DFT results

Q: What does PET-MAD-S 1.6 (machine-learned potential) give for PtAu$_4$Li$_4$ [I4/mmm, tetragonal]?
A: The formation energy from the elements is -0.52 eV per atom.